Within r2SCAN, Ta substituting for Al at the Σ3 (112)[1-10] symmetric tilt grain boundary in CsCl-type NiAl (2.49 solute atoms per nm²) is found to have a shortest Ta-Ni contact of 2.47 angstrom, a shortest Ta-Al contact of 2.87 angstrom, a Bader charge q_B of the Ta impurity of 1.14 e and an expansion normal to the boundary relative to the clean boundary of 0.07 angstrom.